CaZn₂Sb₂, (101̄1)-oriented film, about 14 Å thick by PBE+D3(BJ) -> calculated VBM–CBM gap 0.32 eV
ordered Ta₀.₅Nb₀.₅As₀.₅P₀.₅(010) surface (Pc), 14.3 Å film by MACE-MPA-0 (machine-learned potential) -> surface energy γ 1.65 J/m2
CoOs5 (R32) by PET-OMat-S (machine-learned potential) -> polycrystalline transverse sound velocity 3.092 km s⁻¹, elastic Debye temperature θD 426.9 K
Li₂PdGa(110) surface (F4̄3m), 6.4 Å film by PBE -> surface energy γ 0.99 J/m2
Cu3Sn (P63/mmc), (0001) surface, 4.2 Å film by LDA (remark: doubtful: it includes the strain energy of another functional's geometry) -> surface energy γ 1.58 J/m2
HfZr₂Se₆ (C2/m), nanosheet, 1 layer by PBE+D3(BJ) -> mean NN distance 2.680 angstrom, thickness between the outermost atoms 3.196 angstrom, cell length a 3.751 angstrom, b lattice parameter 19.45 angstrom
hexagonal-diamond Ge (P63/mmc), (10-10) surface, 3.5 Å film, hydrogen-capped by PBEsol -> centre-to-centre vertical distance between the film's highest and lowest atoms other than hydrogen 1.073 angstrom, d_min (non-H atoms only) 2.431 angstrom
RbO (Immm), (100) surface, 10.4 Å film by WC -> E_vac − E_VBM 2.05 eV